First-principles data

compound	symmetry	system	functional	remark	WF [eV]
Zr2MoAu(110) surface	P4/mmm	9.6 Å film	HSE	-	4.13
MoRu2Ni2(110) surface	I4mm	7.4 Å film	v2-sregTM	-	4.84
CaInAs(110) surface	P4/nmm	11.7 Å film	r2SCAN+SOC	-	4.26
V3W(110) surface	Fm-3m	10.6 Å film	r2SCAN+SOC	-	4.86
Co5Cu2(11-20) surface	R-3m	3.7 Å film	DFT-LDA	-	4.44
CrMn2Co(110) surface	P4/mmm	4.0 Å film	optPBE-vdW	doubtful	4.83
AlB2 (aluminium diboride)	-	(10-11) slab, about 10 Å thick, with Ti for the outermost Al	DFT-LDA	-	4.41
PdNi3B2(110) surface	Fmm2	5.6 Å film	SCAN+rVV10	-	4.98
Ti2In3(110) surface	P4/m	9.5 Å film	GGA-PBEsol	-	4.16
RhPt3(111) surface	Pm-3m	9.0 Å film	GGA-PBEsol	-	5.70
WMo3Ru4(11-20) surface	P-6m2	5.5 Å film	r²SCAN	-	4.39
Sc2MnFeCGe2	Cm	(010) surface, 9.2 Å film	r²SCAN	doubtful	4.03
Y2AuCuSi2(11-20) surface	P-6m2	8.3 Å film	HSE12	doubtful: this k-mesh is coarse for a metal	3.75
Pt5Ni(10-10) surface	P-62m	12.2 Å film	HISS	doubtful	5.00
FeCo4Ni8	C2/m	(100) surface, 3.9 Å film	GGA-PBEsol	-	4.52
Au4Cu4Sn(001) surface	I4/m	4.3 Å film	vdW-DF2	doubtful	5.15
CrGe (chromium monogermanide)	P6/mmm	(10-10) surface plane, 14.3 Å film	DFT-LDA	-	4.71
Sc2InN(001) surface	Cmcm	9.0 Å film	HSE12	-	3.30
PdTaF6	C2/m	nanosheet, 2 layers	rVV10	-	6.33
Sr5Au4Ge(110) surface	P4/mmm	10.6 Å film	r2SCAN+SOC	-	2.69
CsCl-type RhGa(110) surface	-	8.5 Å film	GAM	-	4.63
Rh2Pd3	-	(0001) slab, about 11 Å thick ({111} on the underlying cubic axes), with Cu for the outermost Rh	HSE	-	4.47
ThCd2(11-20) surface	P6/mmm	5.0 Å film	r²SCAN	-	3.89
VW	-	(001) slab, about 9 Å thick ({110} on the underlying cubic axes)	MS-PBEl	-	4.74